{"compound": "PbTa2O6 (lead metatantalate)", "space_group": "R3", "method": "GGA-PBE", "formation enthalpy [eV atom⁻¹]": -2.55}
{"compound": "LaSn2", "space_group": "Cmmm", "method": "PBE+D3(BJ)", "formation enthalpy [eV atom⁻¹]": -0.73}
{"compound": "BaSrV2O6", "space_group": "Fm-3m", "method": "GGA-PBE", "remark": "doubtful: it includes the strain energy of another functional's geometry", "formation enthalpy [eV atom⁻¹]": -2.84}
{"compound": "6H-carborundum", "system": "initially P63mc, polymorph 2", "method": "GGA-PBEsol", "formation enthalpy [eV atom⁻¹]": -0.27, "observed": "formation enthalpy = -65.2 kJ/mol (6H, 298 K)"}